First-principles data

| Formula | Symmetry | Functional | Average volume per atom [A^3/atom] |
|---|---|---|---|
| ordered PbS0.2Te0.8 | Immm | HSE06 | 32.9 |